Ti3Ir2NiInAl2 (space group Amm2) by SevenNet-l3i5 (machine-learned potential) => GH 41.02 GPa, E_Hill 112.9 GPa, isotropic Poisson ratio (VRH) 0.377, isotropic aggregate VP 4.774 km/s, S-wave velocity of the polycrystalline material 2.123 km/s, θD^el 287.2 K
AuPt2 (space group P-3m1) by PET-OMAD-S (machine-learned potential) => GH 39.98 GPa, E_Hill 113.4 GPa, stiffness matrix element C11 332.8 GPa, stiffness matrix element C12 198.8 GPa, stiffness matrix element C13 185.2 GPa, stiffness matrix element C33 280.9 GPa
NaLaSnO4 (space group P4/nmm) by MACE-MPA-0 (machine-learned potential) => GH 35.14 GPa, E_Hill 94.54 GPa, stiffness matrix element C11 161.8 GPa, stiffness matrix element C12 45.19 GPa, stiffness matrix element C13 88.38 GPa, stiffness matrix element C33 158.8 GPa
HgZn4Se3Te2 (space group R3m, No. 160) by Stillinger-Weber (force field) => GH 25.39 GPa, E_Hill 67.71 GPa, stiffness matrix element C11 115.1 GPa, stiffness matrix element C12 55.80 GPa, stiffness matrix element C13 44.62 GPa, stiffness matrix element C33 94.40 GPa